Calculated properties

MnNiTe2 [R-3m, No. 166]
functional: SevenNet-l3i5 (machine-learned potential)
bulk modulus B_0: 97 GPa

Ga3Li2NaS3Se3 [P31m, No. 157]
functional: PBE0
computed energy band gap: 2.42 eV

As3PZr2 [Pm, No. 6]
functional: DFT (PBEsol)
density of states N(E) averaged over approximately E_F ± 0.4 eV: 0.187 states/eV per atom

Ca4GeN4 [P21/c], Pb substituting for Ge, 1 in 4
functional: DFT (PBEsol)
cell length a: 9.246 Å
unit cell dimension b: 6.048 Å
unit-cell edge length c: 11.19 Å
mean dopant-site bond length (CN = 4): 2.172 Å
relative change in mean atomic volume: 2.764 %

Ga4Se3Te [P3m1, No. 156]
functional: PBE+D3(BJ)
cell length a: 3.859 Å
unit-cell edge length c: 32.21 Å

TiCu [Pnma], (100) surface, 5.2 Å film
functional: r2SCAN meta-GGA
density of states N(E) averaged over approximately E_F ± 0.2 eV: 1.390 states/eV per atom

ilmenite-type GeMnO3 [R-3, No. 148], In_Ge center, 1 out of 8
functional: DFT-LDA
total spin moment m_s of the cell: 1 Bohr magnetons
largest local magnetic moment (spin contribution): 4.689 Bohr magnetons

alpha-OSn [P4/nmm, No. 129]
functional: rVV10
density of states N(E) averaged over approximately E_F ± 0.2 eV: 0.034 states/eV per atom

C2KLaO6(100) [Pmn21, No. 31], 7.7 Å thick layer
functional: DFT (PBEsol)
ionization energy: 5.75 eV

Ge3C [P3m1]
functional: DFT (PBE)
density of states N(E) averaged over approximately E_F ± 0.4 eV: 0.141 states/eV per atom

GaO4P(100) [I-4, No. 82], 4.9 Å thick layer
functional: HSE06@PBE
ionization energy: 9.57 eV

Al3O6Y [R3, No. 146], Va_Al (q = 0) center (site 1 of 3), periodic cell with 40 atoms
functional: DFT-LDA
avg. 1NN radial relaxation around the defect (+ outward, − inward): 0.162 Å
largest atomic shift in the host crystal: 0.649 Å

S2ScTl [P63/mmc, No. 194], Sn_Sc center, doped with 25% tin
functional: DFT (PBE)
computed highest occupied to lowest unoccupied eigenvalue gap: 0.000 eV

NbO4Y(001) [P2/c, No. 13], 8.0 Å thick layer
functional: DFT (PBE)
E_vac − E_CBM: 3.66 eV

PtRu5 [P-6m2, No. 187], Ag_Ru center (site 3 of 3), 1-in-20 doping, with +1.5% equibiaxial strain parallel to (0001)
functional: DFT (PBE)
cell length a: 2.776 Å
unit-cell edge length c: 13.00 Å
mean dopant-site bond length (CN = 12): 2.754 Å
relative change in mean atomic volume: 0.597 %

SC16 AsGa [Pa-3, No. 205], Li_i (q = 0) center, As-rich environment, 32 atoms per supercell
functional: PET-OMAD-S (machine-learned potential)
defect formation enthalpy ΔH_f: 0.04 eV

tr3-CaSi2, at a (0001) biaxial strain of -1.2%
functional: DFT (PBE)
remark: doubtful
density of states N(E) averaged over approximately E_F ± 0.4 eV: 0.216 states/eV per atom

Ge2N2O [Cm, No. 8]
functional: HSE06@PBE
computed max. energy gap near E_F: 4.096 eV
computed highest occupied to lowest unoccupied eigenvalue gap: 4.096 eV

BiIn(100) [P4/nmm, No. 129], 5.0 Å thick layer
functional: DFT (PBE)
E_surf: 0.27 J/m^2

S8Ti5 [C2/m, No. 12]
functional: r2SCAN meta-GGA
density of states N(E) averaged over approximately E_F ± 0.4 eV: 0.537 states/eV per atom

TiTa2Si6 [C222]
functional: DFT (PBE)
remark: without LO-TO splitting
ω_max(Γ): 406 1/cm

defect chalcopyrite In2Se4Zn, Sn_In center (site 2 of 2), 1-in-10 doping, with -1% equibiaxial strain parallel to (001)
functional: r2SCAN meta-GGA
remark: doubtful: the moment doesn't fit the electron count, so bands are partly filled on this k-mesh
total spin moment m_s of the cell: 0.750 Bohr magnetons
largest local magnetic moment (spin contribution): 0.113 Bohr magnetons

GeO8SiSn2 [I-4, No. 82], Va_Sn (q = 0) center (8-fold site), 24 atoms per supercell, pure elements as reference
functional: MACE-MPA-0+D3(BJ) (machine-learned potential)
defect formation enthalpy ΔH_f: 11.23 eV

GeSiW(100) [C2/m, No. 12], 12.0 Å thick layer
functional: DFT (PBEsol)
work function φ: 4.56 eV